{"compound": "Si vacancy near the interface of SiO2 on the polar faces of 4H-SiC (model 3)", "system": "5.8 Å into the 4H-SiC from interface 1, the Si face, (0001), of 4H-SiC against SiO2, at a site bonded to 4 C, Fermi level at the VBM of 4H-SiC, against Si", "method": "HISS", "remark": "one site in one model; the defect moves or rebonds away from this site; includes a wider rearrangement of the stack; not checked against measurements", "E_f (q = +1) [eV]": 5.31}